DFT results

PBEsol ΔSCF on r2SCAN geometries gives Ga on Al's site next to interstitial H in α-Al2O3 [R-3c] (charge +1, atom: O with 1 H at 1.00 Å, 3 Al at 1.91 to 2.17 Å and 1 Ga at 2.28 Å, 1.0 Å from the defect) (remark: such values missed their lab check) a binding-energy shift of the O 1s photoemission peak from its position in the defect-free material of 2.21 eV. optB88-vdW//r2SCAN+rVV10 gives an inhibitor layer of 3-hexyne (bound by hexyne → C6H9* + H*) on bare C54-TiSi2(001) (1.57 nm² cell) (remark: r2SCAN+rVV10 missed its lab check on layers' densities and losses; the slab has a lower form) an incremental reaction energy per molecule from 0 to 0.6 molecules per nm² of -2.46 eV, an incremental reaction energy per molecule from 0.6 to 1.3 molecules per nm² of -2.25 eV, an incremental reaction energy per molecule from 1.3 to 1.9 molecules per nm² of -2.04 eV, an incremental reaction energy per molecule from 1.9 to 2.6 molecules per nm² of -2.17 eV and an incremental reaction energy per molecule from 2.6 to 3.2 molecules per nm² of -0.27 eV. optB88-vdW//rev-vdW-DF2 predicts that Si-terminated IrSi(011) slab (axes b < a < c) carrying adsorbed NH3 (remark: the same calculation in rev-vdW-DF2 missed its lab check on binding energies) has a free energy of adsorption with harmonic vibrational contributions at 200 °C and 10 Pa of -0.05 eV, a free energy of adsorption with harmonic vibrational contributions at 300 °C and 10 Pa of 0.17 eV and a free energy of adsorption with harmonic vibrational contributions at 400 °C and 10 Pa of 0.39 eV. r2SCAN on r2SCAN+rVV10 geometries predicts that intact adsorbed acetylacetone (enol) on pristine Cu(111) (θ = 1.14 nm⁻²) has a Φ (with adsorbate) of 3.67 eV. harmonic transition-state theory on RPBE//rev-vdW-DF2 gives the elementary step NH2* + O* → NH* + OH* on hexagonal MoSi2(10-11) with Si termination a lg(kf/s⁻¹) at 200 °C, site-normalised, unit coverages of 2.5, a lg(kf/s⁻¹) at 300 °C, site-normalised, unit coverages of 4.5, a lg(kf/s⁻¹) at 400 °C, site-normalised, unit coverages of 5.9 and a log10 of the backward rate constant in site⁻¹ s⁻¹ at 300 °C and unit coverages of 9.0. HSE06 predicts that B on Se's site in alpha-GeSe [Pnma] (remark: this charge state isn't settled) has a minimum B–Ge interatomic distance in charge state -3 of 2.06 angstrom and an off-center displacement of B (charge state -3) of 0.30 angstrom. r2SCAN ΔSCF on HSE06 geometries gives an N atom (bonded to 1 Si at 1.79 Å and 3 Ga at 1.96 to 2.00 Å; 0.7 Å into the GaN from the interface) in a stack of SiO2 on GaN(1-100) (remark: atoms' shifts narrowly missed their lab check; one small model of the interface) a core-level shift (CLS) of N 1s from its mean binding energy at interior sites of the GaN of 0.41 eV. r2SCAN on r2SCAN+rVV10 geometries predicts that a C atom (bonded to 3 H and Pt; C-Pt 2.10 Å) of intact adsorbed Pt(MeCp)Me3 on unpassivated silicon (100) in the p(2×2) tilted-dimer structure (θ = 0.85 nm⁻²) (remark: partly dissociated, with a bond stretched by over 18%; at best metastable, as a reacted form is lower; a charge-transfer final state, so the main line may lie higher) has a C Bader charge (core-hole state, incl. hole charge) of -1.10 e and an adsorbate Bader electron gain in the core-hole state (overstates charge transfer) of 0.54. rev-vdW-DF2 predicts that the band of the O-H stretch of hydrogen-bonded OH bonded to Si (one mode per cell) at the reacting site before the step O-H* + O-HfCl3* → (O)2HfCl2* + HCl (earlier: HfCl4 binds at O-H and loses Cl as HCl) on amorphous SiO2 with 4.1 OH per nm² (1.5 nm² cell) (remark: such values missed their lab check in r2SCAN+rVV10; one small patch, and a learned potential made the glass) has a harmonic wavenumber of 3367 cm-1. rev-vdW-DF2 predicts that a 4-layer stack of WSi2N4 in AbBcBbA BcCaCcB CaAbAaC AbBcBbA stacking (stacking sequence read from the bottom up, capital letters denote anions) (remark: not checked against measurements) has a valence-band maximum (VBM) vs. vacuum above the slab of -4.925 eV and an E_CBM − E_vac (top side) of -3.276 eV. B3LYP-D4/C-PCM predicts that the transition state in the aqueous cleavage of the Al-N bond of [Al(OH)3-NH2]⁻ (a cluster model of AlN in an alkali) by OH⁻ (3 further explicit waters, etchant at 1 mol/L, hydrolysis; at this point: Al-N breaks) (remark: continuum solvation is poor at so high a charge) has an Al–N distance to the leaving group of 2.693 angstrom and an imaginary-mode frequency νi (magnitude) of 116 cm-1. harmonic transition-state theory on RPBE//rev-vdW-DF2 predicts that the reaction Mo(NH2)(CO)2* → Mo(NH2)(CO)* + CO* on Mo/N-terminated β-Mo2N(001) (remark: the surface itself rearranges) has a log10 of the forward rate constant in s⁻¹ at 200 °C of -2.0, a log10 of the forward rate constant in s⁻¹ at 300 °C of 0.5 and a log10 of the forward rate constant in s⁻¹ at 400 °C of 2.2. a mean-field microkinetic model on rev-vdW-DF2 (worse than guessing on published processes) predicts that thermal ALD of Al3Sc on Al/Sc-terminated Al3Sc(111) using ScBr3, AlCl3 and H2 in sequence (doses: 10 Pa for 2 s then 100 Pa for 10 s then 100 Pa for 10 s, with 5 s purges) (remark: this model missed its lab check; saturation is unsure, as dense layers rebuild the surface; no growth of Al3Sc, with solid ScCl3 favoured; that may be false, as this functional puts deposition too far uphill; not yet steady; growth may be false, as a reactant would probably just condense) has a net Al gain per ALD cycle at a substrate temperature of 200 °C of -0.016 atoms/nm² and a net Sc gain per ALD cycle at a substrate temperature of 200 °C of -0.0052 atoms/nm². r2SCAN gives a Zn atom (bonded to 4 O; 3.27 Å from the defect) at an O vacancy (charge +2; the missing O was bonded to 1 In and 3 Zn; nearest metals Zn at 2.2 Å, In at 2.2 Å, Zn at 2.4 Å, Zn at 2.5 Å and Zn at 3.3 Å) in amorphous form of InGaZnO4 (remark: such values missed their lab check; a learned potential made the glass) a zinc-67 quadrupolar coupling C_Q of 10.0 MHz and a quadrupolar asymmetry parameter ηQ of 0.88. ωB97M-V/C-PCM//B3LYP-D4 predicts that Si–O bond cleavage in Si(OSiH3)F2-OSiH3 (a cluster model of SiO2) by H2SO4 in aqueous solution (3 more waters included explicitly, 1 mol dm⁻³ etchant with its components already associated, proceeds associatively) (remark: this method missed its lab check; the change with temperature is unreliable) has a log₁₀(k_TST/s⁻¹) per bond (80 °C, [preassociated etchant] = 1 M) of 0.3 and a log₁₀(k_TST/s⁻¹) per bond (160 °C, [preassociated etchant] = 1 M) of 0.6. rev-vdW-DF2 predicts that the elementary step Si(CH3)2(OC(CH3)(CHC(CH3)(O)))* → Si(CH3)2* + acac* over Mo(110) (acac: acetylacetonate) (remark: this method missed its lab check) has a forward activation barrier from the adsorbed reactant of 0.10 eV.